We ran HSE on MgScAu₂ in Fm3̄m and found that its calculated band gap is 0.00 eV. When scandium at the tin position in ζ′-Au₅Sn (1 in 4) is calculated with GGA-PBEsol (remark: doubtful), the ΔE_sub is -2.16 eV. When Ba₂SrIn₂As₄ in C2/m is calculated with HSE (remark: doubtful: it includes the strain energy of another functional's geometry), the formation energy from the elements is -0.98 eV/atom. We ran r2SCAN+D4 on a neutral vacant zinc site in Cs₄ZnAs₂ in R3̄m (28-atom cell, from the pure elements) and found that its E_form is 1.61 eV.